| Formula | Symmetry | System | Functional | Remark | Result |
|---|---|---|---|---|---|
| hydroxylated α-cristobalite SiO2(101) (single silanols, 4.9 OH/nm²) | - | N atom (in C7H10HfN; bonded to 2 C and Hf; accepting an H bond from O) of the adsorbed product of the step O-Hf(C5H5)(NMe2)2* → O-Hf(C5H5)(NMeCH2)* + HNMe2 (earlier: HfCp(NMe2)3 binds at O-H and loses NMe2 as HNMe2), surface concentration Γ = 0.61 nm⁻² | r2SCAN ΔSCF on r2SCAN+rVV10 geometries | not checked against measurements; the product may have lower forms | core-level N 1s binding-energy shift (relative to N bonded to 2 C and Hf in gaseous HfCp(NMe2)3, a mean over 3 such atoms) -0.13 eV; initial-state part of the N 1s shift (relative to N bonded to 2 C and Hf in gaseous HfCp(NMe2)3, a mean over 3 such atoms) 0.43 eV; final-state (screening) part of the N 1s shift (relative to N bonded to 2 C and Hf in gaseous HfCp(NMe2)3, a mean over 3 such atoms) -0.56 eV |
| an extra Re atom in amorphous Ru70Ta30 | - | relaxed from the largest voids, mean over sites | PBEsol on r2SCAN geometries | not checked against measurements; a learned potential made the glass | solution energy (against bulk Re) 0.23 eV; solution energy at the easiest hop's saddle (against bulk Re) 1.89 eV |
| Sc on Se's site in free-standing monolayer 2H-WSe2 | - | - | DFT-HSE06 | such values missed their lab check | transition level above valence band (+1/0) 0.37 eV; transition level below conduction band (+1/0) 1.70 eV; transition level relative to the vacuum level (+1/0) -5.10 eV; transition level above valence band (0/-1) 1.46 eV; transition level below conduction band (0/-1) 0.62 eV; transition level relative to the vacuum level (0/-1) -4.02 eV |
| extra Au atom in organosilicate glass (SiCOH) with one methyl group to each Si | - | q = +1, average of the lowest-energy sites of the cells | DFT-r2SCAN | the glass is a bond-switching model | Bader charge of Au 0.14 e; net spin moment 0.0 μB |
| an As dangling bond (backed by two Ga) with Se in place of the As near the interface of Al2O3 on As-terminated GaAs(001) | - | 0.7 Å into the GaAs from interface 1, the upper As-terminated (001) face of GaAs against Al2O3 | HISS | one site in one model; a metastable level in HSE06; the carrier is trapped on other atoms nearby; the same calculation in HSE06 missed its lab check | transition level above valence band of GaAs (+2/+1) 0.04 eV; transition level above valence band of GaAs (+1/0) 0.06 eV |
| La2O3(0001) (hexagonal, hydroxylated, 10.0 OH/nm²) | - | band of the O-H stretch of weakly hydrogen-bonded OH bonded to three La (the higher in wavenumber of 2 such; one mode per cell) at the reacting site after the step O-HfCl3* + H2O → O-HfCl2(OH)* + HCl (earlier: HfCl4 binds at O-H and loses Cl as HCl), simulation cell of 1.2 nm² | r2SCAN+rVV10 | one of several forms of this termination; the product may have lower forms | mean length of the stretching bonds 0.966 Å; Cartesian force constant between the bond's two atoms (along the bond) 48.1 eV/Å²; hydrogen-bond length from H to O 2.46 Å |
| monoclinic hafnium(IV) oxide | - | Li_i-La_Hf pair, charge +2, spin 1, about C1 symmetry, nucleus: O with 3 Hf at 2.11 to 2.26 Å, 1 O at 2.22 Å and 1 Li at 2.26 Å, 2.22 Å from the atom with the most spin | r2SCAN on HSE06 geometries | - | quadrupole coupling eQVzz/h of ¹⁷O -6.51 MHz; net spin on the atom (in its Voronoi cell) 0.400 electrons |
| ditantalum carbide (Ta2C) | P-3m1, #164 | In in solid solution, chemical-potential range limited by precipitation of the pure elements or by vacancies forming spontaneously, without other compounds as competing phases | optB86b-vdW on r2SCAN geometries | the same calculation in r2SCAN missed its lab check | equilibrium activation energy of diffusion by Ta vacancies, from its most stable site (Ta-rich) 8.33 eV; equilibrium activation energy of diffusion by Ta vacancies, from its most stable site (C-rich) 7.33 eV |
| amorphous In-Zn-O with In:Zn = 1:2 | - | O atom (neighbours Zn at 1.94 Å (which has 4 O), Zn at 1.95 Å (4 O), Zn at 1.96 Å (4 O), In at 2.12 Å (6 O)), sample 1, generated by quenching, no defect introduced, smeared by 1 eV, energy axis anchored to the peak position measured for ZnO | LAK with a full core hole on r2SCAN geometries | such values missed their lab check; a learned potential made the glass | onset of the O K-edge absorption (where the cross-section reaches 0.25 Mb) 532.12 eV; centroid of the O K-edge absorption (over 528 to 548 eV) 539.00 eV; peak energy of the O K-edge absorption (1st of 3 peaks) 534.0 eV; peak energy of the O K-edge absorption (2nd of 3 peaks) 539.4 eV; peak energy of the O K-edge absorption (3rd of 3 peaks) 545.7 eV |
| F_S defect in freestanding single-layer 2H-MoS2 at +2% biaxial strain | - | - | r2SCAN+rVV10 | such values missed their lab check | transition level above valence band (+1/0) 0.60 eV; transition level below conduction band (+1/0) 0.69 eV; transition level relative to the vacuum level (+1/0) -5.41 eV |
| bilayer of boron phosphide on WSSe (S-W-Se from the bottom) in AbA Bc stacking | - | anion positions in capital letters, lowest plane first, strained to remove the lattice mismatch | DFT (LDA) | not checked against measurements | interlayer spacing between the facing atomic planes 3.254 Å; electrostatic potential step (vacuum above minus below) 757.8 mV; interlayer shear mode of rigid layers 32.4 cm-1; interlayer breathing mode of rigid layers 57.5 cm-1 |
| (La, W)-codoped t-ZrO2 (P42/nmc) with dopants on 12.5% and 6.25% of cation sites, respectively | - | 0 GPa, Zr26La4W2O64 quasirandom supercell, single configuration | DFT (LDA) | the same calculation in r2SCAN+rVV10 missed its lab check; the tetragonal cell is distorted, and is tetragonal only on average; the cell is held, and may deform if free; functionals disagree widely | mean static permittivity (at fixed strain) 35.2; lowest principal static permittivity (at fixed strain) 28.0; middle principal static permittivity (at fixed strain) 36.5; highest principal static permittivity (at fixed strain) 41.1 |
| polar orthorhombic (Pca21) Hf0.5Zr0.5O2 | - | (101) film at +3% biaxial strain, one quasi-random Hf16Zr16O64 cell, lowest unconstrained path found for polarization reversal in 32 formula units | r2SCAN+rVV10 | - | volume per cation site (at the transition state) 34.25 Å³; calculated band gap (at the transition state) 4.46 eV |
| one Se atom on free-standing graphene with a four-atom hole (one C and its three neighbours) | - | - | r2SCAN+rVV10 | bonds of the sheet break open; a lower site may be missing; only between two bound sites, not for getting free | zero-point correction to the barrier to pass through the sheet from where it lands 0.00 eV |
| vacuum-separated Hf0.5Zr0.5O2 (100) slab containing 8 cation planes and constructed from the tetragonal structure (space group P42/nmc) | - | indices based on a 3.6 × 3.6 × 5.2 Å unit cell, alternating Hf/Zr layers, 1 NH substituted for O per 37 Å² on each side | one-shot HSE06 on r2SCAN+rVV10 orbitals and geometries | not checked against measurements; it may have no barrier to the lower form; sensitive to the arrangement of H; only metastable; the k-mesh can miss a band edge | ionisation energy (mean of both faces) 6.55 eV; electron affinity (mean of both faces) 1.40 eV; calculated band gap (counting any surface states) 5.15 eV |
| Pb2ZrTiO6 | R3m | Re on Zr's site, with the pure elements as reservoirs | DFT-HSE06 | a hybrid suits this metal reservoir poorly; not checked against measurements | formation energy with Fermi level in mid gap 6.26 eV; most stable charge with Fermi level in mid gap 2 e; formation energy with Fermi level at valence band top (charge +3) 0.49 eV; formation energy with Fermi level at valence band top (charge +2) 2.34 eV; formation energy with Fermi level at valence band top (charge +1) 4.51 eV; formation energy with Fermi level at valence band top (charge 0) 6.70 eV |
| amorphous In-Ga-O with In:Ga = 2:1 | - | O atom (bonded to 4 In at 2.11 to 2.26 Å), no defects, quench #8 | DFT-r2SCAN | such values missed their lab check; a learned potential made the glass | quadrupole coupling C_Q of ¹⁷O -2.45 MHz; field-gradient asymmetry η 0.72 |
| bixbyite In2O3 | Ia-3 | N on O's site next to Zn on In's site, charge +4, C1 symmetry, local vibrational mode: the 4th highest of 4 found about its light atoms, in a phonon gap | DFT-r2SCAN | the defect has a further local mode, which wasn't calculated | share of the mode's kinetic energy (on an O 1.25 Å from the defect's N, the higher in share of 2 such) 0.27; share of the mode's kinetic energy (on an O 1.25 Å from the defect's N, the lower in share of 2 such) 0.19; share of the mode's kinetic energy (on the defect's N) 0.12; share of the mode's kinetic energy (on a nearby O, the higher in share of 2 such) 0.07; share of the mode's kinetic energy (on a nearby O, the lower in share of 2 such) 0.06 |
| amorphous Ga-Zn-O with Ga:Zn = 1:5 | - | Ga atom (neighbours O at 1.86, 1.92 and 2.05 Å; H at 1.71 Å; nearest metal Ga at 2.58 Å; 1.43 Å from the defect) at an O vacancy holding one H (charge -1; as H on metal; the missing O was bonded to 2 Ga and 1 Zn; nearest metals Ga at 1.4 Å, Ga at 1.6 Å, Zn at 1.7 Å, Zn at 3.2 Å and Zn at 3.3 Å) | LAK ΔSCF on r2SCAN geometries | not checked against measurements; a learned potential made the glass; it may ionize in a larger cell; metals trap two of the electrons, and in HSE06 such forms are almost never as stable as charge +1; without the cell's charged background, about 0.2 eV higher per unit of positive charge | core-level Ga 2p binding-energy shift (relative to its element's mean in the defect-free film) -0.37 eV |
| zirconium disilicide (ZrSi2) | Cmcm, #63 | C49 structure, axes c < a < b, in shear on (010) along [100], other stresses relaxed | DFT-PBEsol | the same calculation in r2SCAN missed its lab check | ideal shear strength (first peak of the true stress) 15.8 GPa |
| thermal ALD of CoSi2 on Co/Si-terminated CoSi2(110) from Co2(CO)8, then Si2H6 | - | doses: 10 Pa for 2 s then 100 Pa for 10 s, with 5 s purges | a mean-field microkinetic model on RPBE//rev-vdW-DF2 (worse than guessing on published processes) | this model missed its lab check; growth from the precursor alone may be false; the model has no sink for the precursor's carbon, so any that stays limits growth; self-limited growth; the amount may depend on the film's assumed reach | net Co growth per cycle (200 °C) 24 atoms/nm²; net Si growth per cycle (200 °C) 48 atoms/nm²; net Co growth per cycle (300 °C) 29 atoms/nm²; net Si growth per cycle (300 °C) 58 atoms/nm²; net Co growth per cycle (400 °C) 28 atoms/nm²; net Si growth per cycle (400 °C) 56 atoms/nm² |
| ordered Mg0.5Zn0.5O | Pmc21, #26 | point defect Gd_Mg, chemically ordered alloy, elemental reservoirs (Δμ_i = 0 for all species) | rev-vdW-DF2 with HSE06 band edges | the guest's 4f shell is frozen; not checked against measurements | formation energy with Fermi level in mid gap -1.69 eV; most stable charge with Fermi level in mid gap 1 e |
| single Sb adatom on the Mo(100) surface | - | - | transition-state theory on RPBE with PBEsol's prefactor | the same calculation in r2SCAN+rVV10 missed its lab check on barriers | rate per path of hopping in the easiest direction (25 °C) 2.1e-06 s⁻¹; rate per path of hopping in the easiest direction (100 °C) 0.0099 s⁻¹; rate per path of hopping in the easiest direction (250 °C) 150 s⁻¹; rate per path of hopping in the easiest direction (400 °C) 31000 s⁻¹ |
| clean AlN(0001)-2×2 with Al adatoms | - | reaction Si2H6(g) → SiH3* + SiH3* (dissociative adsorption; SiH3 goes to the Al adatom and SiH3 to the Al rest atom) at an adatom and the nearest rest atom (bare Al and bare Al), 1.00 nm² cell | HSE06-D3(BJ)//r2SCAN+rVV10 | r2SCAN+rVV10 missed its lab check on barriers; one fragment hasn't reached its own site; other bonds change too; the product isn't quite the equation's; the saddle may be that of another motion | reverse barrier 1.10 eV |
| RuTi | Pm-3m, #221 | vacancy-mediated cadmium diffusion, occupying the Ru lattice site, associated with a missing Ru atom | optB86b-vdW on r2SCAN geometries | not checked against measurements; an upper bound; activation energies built on it missed their lab check | migration barrier (in all three dimensions) 3.89 eV; top of the highest hop in which the guest moves (above the lowest guest-vacancy pair) 1.51 eV |
| heavily doped SiGe (F-43m) with 3.12% substitution of Si by V ([V] = 7.3×10²⁰ cm⁻³) | - | long-range-ordered alloy, regularly spaced neutral dopants, constrained to the pristine r2SCAN cell, no SO coupling | HSE06 on r2SCAN geometries | not checked against measurements | dopant scattering potential for holes (rms matrix element times cell volume, between states 0.57 Å⁻¹ apart and 0.34 eV from the band edge) 78 eV Å³ |
| ordered Mg0.125Zn0.875Se | F-43m, #216 | point defect B_Se, site 16e of an ordered alloy, 4 Zn neighbours, ⟨d⟩ = 2.47 Å | r2SCAN with HSE06 band edges | a further charge may be stable | highest stable charge 3 e; lowest stable charge -2 e |
| the reaction Sc(Me-amd)3(g) + SiH4(g) → ScSi(s) + 3 C2H2(g) + 6 HCN(g) + 19/2 H2(g) | - | Me-amd: N,N'-dimethylacetamidinate | ωB97M(2) with measured sublimation enthalpies and rev-vdW-DF2's formation energy of the solid | the same calculation in ωB97M-V missed its lab check | reaction enthalpy at 298 K 17.53 eV |
| wurtzite InN | P63mc | Pd on In's site, with chemical potentials relative to the elements of -1.53 eV for Pd and 0 eV for In | r2SCAN with HSE06 band edges | an unsure finite-size correction; a lower state may be missing; not checked against measurements | formation energy with Fermi level at valence band top (charge +3) 3.92 eV; formation energy with Fermi level at valence band top (charge +2) 4.31 eV; formation energy with Fermi level in mid gap 4.94 eV |
| HCO adsorbed on Ru(0001) precovered with 5.9 O per nm² | - | 1.02 nm² cell | rev-vdW-DF2 | this method missed its lab check on clean surfaces; an adsorbed state may be short-lived | change in adsorption energy from the clean surface (positive if weaker) 0.04 eV |
| tetragonal PbTiO3 | P4mm | Sc on Pb's site | DD-RSH-CAM | this method missed its lab check on levels | zero phonon line (hole capture at charge 0) 3.00 eV; relaxation energy (hole capture at charge 0) 1.10 eV; mean phonon energy (hole capture at charge 0) 78 meV; lower bound on the Huang Rhys factor (hole capture at charge 0) 14.1; classical barrier to nonradiative capture (hole capture at charge 0) 0.81 eV; emission peak if radiative (hole capture at charge 0) 1.89 eV |
| reaction Co(tmeda)Cl2(g) + 5/3 Al(N(CH3)2)3(g) → CoAl(s) + 2/3 AlCl3(g) + 5 CH3NCH2(g) + 3/2 C2H4(g) + 2 HCN(g) + 9/2 H2(g) + CH4(g) | - | tmeda: tetramethylethylenediamine | ωB97M(2) with measured sublimation enthalpies and rev-vdW-DF2's formation energy of the solid | the same calculation in ωB97M-V missed its lab check | reaction enthalpy at 298 K 8.42 eV |